First-principles data

the intermediate (IM) on the aqueous-phase pathway for Ga–O bond breaking by HCl in the Ga(OH)F(H₂O)-OGa(OH)₂(H₂O) cluster model of Ga₂O₃ (3 further explicit waters, etchant at 1 mol/L, its parts already together, a path on which the metal first binds the new group; at this point: with the bond whole and a new group other than water on the metal) was studied in ωB97M-V/SMD//B3LYP-D4, where its WBI of the Ga–O bond to the leaving group equals 0.51, its intrinsic atomic orbital (IAO) charge on the Ga center equals 1.27 e, its IAO charge on the leaving O equals -0.84 e and its Ga–Cl Wiberg index for the newly created bond equals 0.86.
Within r²SCAN-D4//ωB97X-D3(BJ), the gas-phase dissociation ZrCl4(OMe2) → ZrCl4 + Me2O (remark: not checked against measurements) is found to have a BDE(0 K) of 0.69 eV.
A free-standing [100] NW (diameter 0.93 nm) of RuSi (Pm3̄m) (16 atoms per repeat, as Ru8Si8) was studied in RPBE on rescaled r²SCAN geometries (remark: this method missed its lab check on elements' work functions), where its workfunction ϕ equals 4.40 eV.
Within r²SCAN+rVV10, the reaction As (adatom) + Si (top layer) → As (top layer) + Si (adatom) (incorporation of an adatom) on clean Si(001)-2×1 at an in-plane strain of +3.0% (2.51 nm² cell) (remark: not checked against measurements; a bare dimer is flat rather than buckled in some state; on this stretched face a flat dimer may be lower) is found to have an incorporation energy ΔE (exothermic negative) of -0.33 eV.
N on O's site in amorphous In-Zn oxide (In:Zn = 1:2) (at an O site originally bonded to Zn at 1.86 Å, Zn at 1.90 Å, Zn at 1.90 Å, Fermi level at the conduction band minimum, against ½N2 and ½O2) was studied in HSE06 (remark: a learned potential made the glass; not checked against measurements, and a related check on crystals missed; one site in one model), where its formation energy of the defect in the +1 charge state equals 5.00 eV and its formation energy of the defect in the -1 charge state equals 4.18 eV.
Within r²SCAN+rVV10//rev-vdW-DF2, CHOH adsorbed on Al-terminated Al3Ti(110) (remark: the same calculation in rev-vdW-DF2 missed its lab check) is found to have a reaction energy to form it from the gases CH₄, H₂O and H₂ of 1.98 eV.
gaseous SbFBr⁻ (anion of: bromofluoroantimony) was studied in ωB97M-V//ωB97X-D3(BJ) (remark: a ground state's spin is unsure), where its ground state multiplicity M equals 1.
Within r²SCAN+rVV10//rev-vdW-DF2, the reaction Ti(N(CH3)2)(Cp)* → Ti(N(CH3)2)* + (Cp)* on Al-terminated γ-TiAl(110) (remark: this method puts whole depositions too far uphill; the energy of spin polarization is rev-vdW-DF2's; the slab's lower magnetic state isn't used) is found to have a ΔE_r (each adsorbed species calculated separately) of 1.83 eV.
An F atom (bonded to Ru of the surface; one of 2 alike) of reacted F2 (split into 2 × F (on Ru)) on Ru(0001), with a quarter layer of O in hcp hollows (2×2) (coverage 0.99 per nm²) was studied in RPBE ΔSCF on r²SCAN+rVV10 geometries (remark: its lab check passed, but had no case like this; other products may be lower), where its F 1s core-level binding energy (CLBE, Fermi-level reference, aligned to one measured peak) equals 682.08 eV.
Within LAK ΔSCF on r²SCAN geometries, an O atom (bonded to 3 Hf at 2.06 to 2.18 Å; 4.4 Å into the monoclinic HfO2(010) from the electrode's outer plane) in a stack of m-HfO₂(010) with TiN(001) top and bottom electrodes (remark: atoms' shifts narrowly missed their lab check; one small model of the interface; the stack has a lower, rebuilt form; the oxide's binding energies are probably too high) is found to have an O 1s core-electron binding energy (CEBE) from the Fermi level, with one-line calibration to experiment of 531.72 eV.
Within HSE06-D3(BJ)//r²SCAN+rVV10, the reaction O-H* + Ru(tmm)(CO)3 → O-Ru(CO)3(tmm·H)* (Ru(tmm)(CO)3 = tricarbonyl(trimethylenemethane)ruthenium) on Cu₂O(100) with a bridging OH density of 5.6 nm⁻², as a model of the native oxide on Cu (1.43 nm² cell) (remark: r2SCAN+rVV10 missed its lab check on barriers) is found to have an activation energy E_a referenced to the adsorbed state of 1.12 eV and an E_TS relative to the separated reactants of 0.31 eV.
Within RPBE, the (311)-twin boundary in MnP-prototype NiSi (remark: not checked against measurements; the cut leaves faces that lie above the crystal's plain ones) is found to have an interfacial work of separation of 2.61 J m⁻².
the reaction CH3CC* → CH2CC* + H* on Si-terminated tetragonal MoSi2(112) was studied in harmonic transition-state theory on rev-vdW-DF2 (remark: this method missed its lab check on barriers; the surface itself rearranges), where its log10 of the forward rate coefficient in s⁻¹ at 200 °C equals -4.1, its log10 of the forward rate coefficient in s⁻¹ at 300 °C equals -1.1, its log10 of the forward rate coefficient in s⁻¹ at 400 °C equals 1.0 and its common logarithm of the rate constant of the back reaction in s⁻¹ per site, at 300 °C and unit coverages equals 1.8.
Within r²SCAN+rVV10//rev-vdW-DF2, NiP (Pbca) (remark: not checked against measurements) is found to have an enthalpy of formation at 298 K from solid Ni and black phosphorus (harmonic approximation) of -0.481 eV atom⁻¹.
Within r²SCAN+rVV10, SiH(NMe2)3 adsorbed on bare α-Al2O3(0001) (coverage 0.73 per nm², intact) is found to have a closest bonding distance of adsorbate N to surface Al of 2.02 Å, a maximum adsorption-induced Si–N bond length change of 0.134 Å, a maximum adsorption-induced C–N bond length change of 0.057 Å and a maximum adsorption-induced C–H bond length change of 0.015 Å.
scission of surface-bound CH₂NC into surface-bound CH₂ and CN on the Al/Rh termination of RhAl(110) was studied in rev-vdW-DF2 (remark: this method missed its lab check), where its activation barrier relative to the adsorbed reactant equals 0.68 eV.